Calculated properties

PBEsol predicts that the (010) surface of GeSiO4 (P21/c) (4.3 Å film) has an ionization potential (IP) of 8.69 eV.
r²SCAN+rVV10 predicts that ordered In0.5Ga0.5S (R3m) has a directionally averaged hole effective mass (harmonic mean) of 0.348 m₀.
vdW-DF2 predicts that a neutral Au monovacancy (next to 3 Ag, 6 Au and 2 In) in Au3AgIn (P3m1) (30-atom cell, from the pure elements) (remark: doubtful: it includes the strain energy of another functional's geometry) has a formation energy E_f of -1.96 eV.
SevenNet-l3i5 (machine-learned potential) gives the ordered PtNiGe0.5Si0.5 (11-20) surface (P3m1) (3.9 Å film) a surface energy σ of 1.32 J m⁻².
PET-OMat-S (machine-learned potential) predicts that the D022 TaAl3 (100) surface (7.7 Å film) has a surface energy σ of 1.94 J m⁻².
PBEsol gives YSc2AlN4 (Cm) a theoretical VBM–CBM gap of 0.29 eV.
PBEsol predicts that W4Ni (Fmmm) has a density of states within about 0.4 eV of the Fermi energy of 0.577 states/eV per atom.
PBEsol gives the KBiS2 (110) surface (P4/mmm) (11.8 Å film) an ionization potential (IP) of 4.39 eV.
r²SCAN gives a nanosheet of Sn3S2Se4 (Cm) (1 layer) (remark: doubtful) a CBM depth below vacuum of 5.16 eV.
r²SCAN gives a Sn-on-B substitution in cristobalite-type BPO4 (I-4) (1 in 8) a total spin magnetic moment of the cell of 1 μ_B and a maximum atom-resolved spin moment of 0.336 μ_B.
r²SCAN+D3(BJ) predicts that GaAl5PAs5 (Pm) (remark: doubtful: it includes the strain energy of another functional's geometry) has a heat of formation of -0.59 eV/atom.
r²SCAN gives Ge2SiN4 (I-42d) a cell parameter a of 6.726 Å and a c-axis length of 6.613 Å.
MACE-MPA-0 (machine-learned potential) predicts that the ordered AlP0.6As0.4 (010) surface (Imm2) (9.8 Å film) has a surface energy σ of 0.67 J m⁻².
PBE predicts that the Fe2CoNi (110) surface (P4/mmm) (8.2 Å film) has a mean nearest-neighbor separation of 2.406 Å, a slab thickness between the outermost nuclei of 6.360 Å and a closest atom–atom distance of 2.381 Å.
B3LYP predicts that a Si-on-P substitution in c-BP (1 in 27) (remark: doubtful) has a total spin magnetic moment of the cell of 0.248 μ_B and a maximum atom-resolved spin moment of 0.018 μ_B.
PBE predicts that the ordered LiTa0.5Nb0.5O3 (010) surface (Amm2) (10.0 Å film) has a CBM depth below vacuum of 4.53 eV.
r²SCAN predicts that a substitutional Cu atom in Pd (6.25% Cu) (remark: doubtful) has a density of states within about 0.4 eV of the Fermi energy of 1.441 states/eV per atom.
PET-OMat-S (machine-learned potential) predicts that ordered Si0.5Ge0.3Sn0.2 (R3m) has a heat of formation of 0.12 eV/atom.
PBE gives the TaW (010) surface (Cmmm) (11.6 Å film) a mean nearest-neighbor separation of 2.761 Å, a slab thickness between the outermost nuclei of 9.291 Å and a closest atom–atom distance of 2.712 Å.
r²SCAN predicts that WMo3Se4Te4 (P3m1) has a theoretical width of the largest electronic gap close to EF of 0.511 eV and a theoretical occupied-unoccupied gap of 0.511 eV.
RPBE gives the (0001) surface of alpha-quartz SiO2 (P3221) (7.3 Å film) (remark: doubtful: it includes the strain energy of another functional's geometry) a surface energy σ of 2.16 J m⁻². Measurements on SiO2 (quartz, P3121) find a mean surface energy of 0.78 J/m² (powder).
PBEsol predicts that a (111) film of Mg3Cd (about 13 Å thick, with Sn for the outermost Cd) has a mean nearest-neighbor separation of 3.093 Å, a thickness t measured between outermost atomic centres of 10.23 Å and a nearest-neighbour separation between a substitutional atom and the host film of 3.085 Å.
PBEsol gives SrCdF4 (P4/mmm) an average volume per atom of 14.5 Å^3/atom.
PBE predicts that a slab cut parallel to the (111) plane of CoSi2 (about 9 Å thick, with Fe for the outermost Si) has a net spin moment of 0.70 μB/atom.